First-principles data

Compound  Symmetry  System  Method  Remark  Result
the gas-phase dissociative electron attachment e⁻ + tfac → CH3C(O)CHCCF3⁻ + O  -  parent molecule: the neutral radical of the trifluoroacetylacetonato ligand  r2SCAN-D4//ωB97X-D3(BJ)  not checked against measurements  minimum energy thermochemically required for the reaction at 0 K 3.04 eV
SiH3(ads) on Ti5Si3(0001), mixed Si–Ti termination  -  in-plane cell area 1.44 nm²  optB88-vdW//rev-vdW-DF2  not checked against measurements; the surface itself rearranges; its magnetic state may differ from rev-vdW-DF2's  mean reaction energy per adsorbate for forming the adlayer from SiH4(g) and H2(g), at 6.9 nm⁻² -0.71 eV; mean reaction energy per adsorbate for forming the adlayer from SiH4(g) and H2(g), at 8.3 nm⁻² -0.44 eV
wurtzite AlN  P63mc  Al on N's site, charge +1, spin 3/2, about C3v symmetry, nucleus: Al with 4 N at 1.87 to 1.90 Å, 4.91 Å from the atom with the most spin, mean of 6 alike  HSE06  the sign means little, as η is near 1  quadrupole coupling constant CQ(²⁷Al) -2.61 MHz; EFG asymmetry (Vxx − Vyy)/Vzz 0.93
reaction Ru(dmbd)(CO)3* + O* → Ru(CO)3* + CH3C(CH2)C(CH3)CH2O* on Ru(10-15)  -  dmbd: 2,3-dimethylbutadiene  harmonic transition-state theory on rev-vdW-DF2  this method missed its lab check on barriers; only an estimate, as no saddle converged  log10 of the forward rate constant in site⁻¹ s⁻¹ at 200 °C and unit coverages -10.8; log10 of the forward rate constant in site⁻¹ s⁻¹ at 300 °C and unit coverages -6.1; log10 of the forward rate constant in site⁻¹ s⁻¹ at 400 °C and unit coverages -2.7; log10 of the backward rate constant in site⁻¹ s⁻¹ at 300 °C and unit coverages -11.6
gaseous SiFClBrI⁻  -  doublet, anion of: bromochlorofluoroiodosilane  ωB97X-D3(BJ)  -  unpaired spin population on fluorine from Hirshfeld analysis 0.02; unpaired spin population on chlorine from Hirshfeld analysis 0.06; unpaired spin population on bromine from Hirshfeld analysis 0.20; unpaired spin population on iodine from Hirshfeld analysis 0.30
aqueous C6H4O7⁴⁻  -  singlet; ligand, in any protonation state: citrate  ωB97M-V/SMD//B3LYP-D4 with no outer waters  -  HOMO energy -7.707 eV; LUMO energy level (E_LUMO, potentially a diffuse state) 1.189 eV; implicit solvation energy -2962.8 kJ mol⁻¹; electric dipole moment with respect to the center of mass 2.55 D
SiI3 adsorbed on Co/Si-terminated CoSi(100) precovered with 7.7 O per nm²  -  1.17 nm² cell  rev-vdW-DF2  the surface itself rearranges; the layer rearranges into a lower form than its reference; the layer has a lower arrangement that the search missed  d_min(I–Co), adsorbate I to surface Co 2.62 Å; d_min(I–Si), adsorbate I to surface Si 3.08 Å; d_min(Si–Co), adsorbate Si to surface Co 2.14 Å; shortest bond from adsorbate Si to surface Si 2.82 Å; max. I-Si bond length (adsorbate) 2.78 Å
non-crystalline In–Ga–Zn oxide with [In]:[Ga]:[Zn] = 5:1:6  -  O atom (bonded to 2 In, 1 Ga and 1 Zn; 2.75 Å from the defect) at interstitial H (charge -1; as H on metal; nearest metals In at 1.9 Å, In at 2.0 Å, In at 2.2 Å, Zn at 2.9 Å and In at 3.5 Å)  LAK on r2SCAN geometries  such values missed their lab check; a learned potential made the glass; usually not the lowest form at this charge; includes a lasting rearrangement of the glass  ¹⁷O quadrupole coupling C_Q (eQV_zz/h) 1.89 MHz
reaction Ir(C2H4)2(Cp)* + H* → Ir(C2H4)2* + CpH* on Ir(211)  -  -  RPBE//rev-vdW-DF2  the path may rise further; a lower path, on which other bonds change too, may exist; only an estimate, as no saddle converged  reaction barrier referenced to the separately adsorbed reactants 1.04 eV
InGaZnO4  P2/m  interstitial H next to interstitial O, with its cations ordered, in its lowest form at each charge  r2SCAN  the pair may not be bound; the supercell may bias an open shell's anisotropy; not checked against measurements  rate of change of the formation energy with equibiaxial tensile strain in (001), charge +2, Fermi level at the top of the valence band 142 meV/%; strain derivative of the defect formation energy under uniaxial tension along [100], charge state +2, Fermi level at the VBM 21 meV/%
CH2CH* decomposition to CH2* and CH* over the N-terminated (10-11) facet of epsilon-TaN  -  -  harmonic transition-state theory on rev-vdW-DF2  this method missed its lab check on barriers  base-10 logarithm of the forward reaction rate constant in s⁻¹ at 200 °C 1.4; base-10 logarithm of the forward reaction rate constant in s⁻¹ at 300 °C 3.5; base-10 logarithm of the forward reaction rate constant in s⁻¹ at 400 °C 5.1; log10 of the backward rate constant in site⁻¹ s⁻¹ at 300 °C and unit coverages -2.4
cubic Ir-Al compound IrAl  Pm-3m  freestanding [110]-oriented nanowire, 0.98 nm in diameter,, 24-atom Al12Ir12 repeat unit, axial transport at 300 K  RPBE on rescaled r2SCAN geometries  not checked against measurements  ballistic quantum conductance at ΔEF = -0.2 eV 7.38 G₀; ballistic quantum conductance at ΔEF = -0.1 eV 5.89 G₀; ballistic quantum conductance at ΔEF = +0.1 eV 8.96 G₀; ballistic quantum conductance at ΔEF = +0.2 eV 6.91 G₀
non-crystalline In–Ga–Zn oxide with [In]:[Ga]:[Zn] = 3:1:2  -  O atom (of a hydroxyl; neighbours In at 2.21 Å (which has 6 O), In at 2.21 Å (5 O), In at 2.21 Å (6 O); H at 0.999 Å; 1.0 Å from the defect) at interstitial H (charge +1; as a hydroxyl; nearest metals Ga at 2.4 Å, In at 2.6 Å, In at 2.6 Å, Zn at 2.7 Å and In at 2.8 Å)  r2SCAN  not checked against measurements; a learned potential made the glass; without the cell's charged background, about 0.2 eV higher per unit of positive charge; with the core hole its sign may differ  O 1s XPS binding energy shift (initial-state approximation) referenced to the mean of all O sites in the defect-free film 0.61 eV; initial-state O 1s core-level binding energy shift relative to the same atom in the defect-free structure 1.46 eV
tetragonal P42/nmc ZrO2 with Cd substituting 9.38% of the cation sites and charge-compensating vacancies on 4.69% of the O sites  -  zero stress, one Zr29Cd3O61 special quasirandom structure (SQS)  r2SCAN+rVV10  the tetragonal cell is distorted, and is tetragonal only on average  average volume per cation 33.60 Å3
amorphous SiO2 with one OH group per six Si atoms (Si36O75H6 model)  -  reaction Si-O + NH3 → Si-NH2 + H-O of one molecule with one Si-O bond, scission of a representative 1.62 Å bond, with 4 O around the attacked silicon and 2 Si subtending 137° at the leaving oxygen  PBE0-D3(BJ) on r2SCAN+rVV10 geometries  not checked against measurements; the glass is a bond-switching model  initial-state energy (molecule next to the bond) referenced to the free gas and the bare glass -0.14 eV
amorphous SiO2 with a surface OH density of 4.1 nm⁻²  -  band of the symmetric C-H stretch of CH3 bonded to Si (3 modes per cell) at the reacting site after the step O-H* + SiMe3Cl → O-SiMe3* + HCl, in-plane cell area of 1.5 nm²  r2SCAN+rVV10  such values missed their lab check in r2SCAN+rVV10; one small patch, and a learned potential made the glass; the product may have lower forms  harmonic band position averaged over modes with intensities as weights 2996 cm-1; 0→1 transition wavenumber (Morse oscillator estimate) 2869 cm-1; harmonic wavenumber with deuterium substituted for hydrogen 2154 cm-1
Si-terminated fluorite CoSi2(111) / CsCl-type RhAl(110) junction  -  listed from the bottom up, strained by up to 2%, each crystal's close-packed rows turned from the last one's by 9°  r2SCAN  an idealized interface  interlayer spacing (between the lower CoSi2 and the upper RhAl) 2.08 Å; d_min(Si–Al) between the lower CoSi2 and the upper RhAl 2.40 Å; d_min(Si–Rh) between the lower CoSi2 and the upper RhAl 2.31 Å; d_min(Co–Al) between the lower CoSi2 and the upper RhAl 2.64 Å; d_min(Co–Rh) between the lower CoSi2 and the upper RhAl 2.74 Å
Al2La  Fd-3m  interstitial N  r2SCAN  not checked against measurements  formation energy above that of the most favorable N site, at the Al-rich extreme where the formation energy of a native defect falls to zero 0.00 eV; formation energy above that of the most favorable N site, at the La-rich extreme where the formation energy of a native defect falls to zero 0.00 eV; formation energy above that of the most favorable N site, for chemical potentials at the middle of their allowed range 0.00 eV
TiCl4 adsorbate on a clean wurtzite ZnO(10-10) slab  -  undissociated, 0.75 molecules/nm²  r2SCAN+rVV10  at best metastable, as a reacted form is lower in r2SCAN+rVV10  energy cost of deforming the surface to its adsorbed geometry 3.37 eV; E_def(adsorbate) 4.77 eV; interaction energy (E_int) of the distorted fragments, adsorbate and surface -11.47 eV; non-local van der Waals contribution to the adsorption energy -0.59 eV; change in zero-point energy upon adsorption 0.04 eV; largest harmonic wavenumber of the adsorbed species 637 cm-1
aqueous [In(C3H6NO3)(H2O)4]²⁺  -  octahedral, singlet, ligand bound by 1 amine N and 1 carboxyl O, protonated at alcohol O; ligand, in any protonation state: L-serinate  ωB97M-V/SMD//B3LYP-D4 with no outer waters  -  HOMO energy -10.421 eV; LUMO energy level (E_LUMO, potentially a diffuse state) 0.005 eV; implicit solvation energy -1034.9 kJ mol⁻¹; electric dipole moment with respect to the center of mass 22.01 D
orthorhombic Pca21 HfO2 in which Y takes 12.5% of the metal sites by filling one adjacent metal plane after another normal to the a axis and 3.12% of the O atoms are removed to balance the charge  -  unstrained Hf28Y4O62 supercell  PBEsol  not checked against measurements  arithmetic mean of the Voigt and Reuss bulk moduli 211 GPa; shear modulus (Voigt–Reuss–Hill average) 92 GPa
LiF(100)  -  reaction Li* + F* + SiBr4(g) → LiBr* + SiFBr3(g) at a top Li atom (originally bonded to 5 F), surface area of 1.18 nm² per cell  r2SCAN+rVV10  not checked against measurements  ΔE_rxn for the ligand-uptake step -0.22 eV
Si4O5N2 on Si(001)  -  Si dangling bond (backed by three Si, a model of the Pb1 centre) (charge +1; 1.4 Å into the Si from the interface; nearest its centre are Si at 0.0 Å, Si at 2.3 Å and Si at 2.3 Å) in a stack  PBEsol on HSE06 geometries  atoms' shifts narrowly missed their lab check; one small model of the interface  defect-induced O 1s XPS binding energy shift in the initial-state approximation, averaged over 2 atoms located 3.3 Å from the center of the defect 0.49 eV; defect-induced initial-state Si 2p core-level shift for one atom 3.4 Å from the defect center 0.51 eV; defect-induced initial-state Si 2p core-level shift for one atom 3.7 Å from the defect center 0.36 eV; defect-induced initial-state Si 2p core-level shift for one atom 3.8 Å from the defect center 0.31 eV; initial-state Si 2p binding-energy shift caused by the defect (mean over 2 atoms 3.9 Å from the defect's centre, the 3rd highest in value of 3 sorts there) 0.32 eV; defect-induced initial-state Si 2p binding-energy shift for one atom 3.9 Å from the defect center (2nd highest value among 3 site types at that distance) 0.38 eV
the gas-phase dissociative electron attachment e⁻ + TiI3 → TiI2⁻ + I  -  -  B2GP-PLYP-D3(BJ)//ωB97X-D3(BJ)  not checked against measurements; a ground state's spin is unsure  minimum energy thermochemically required for the reaction at 0 K 1.47 eV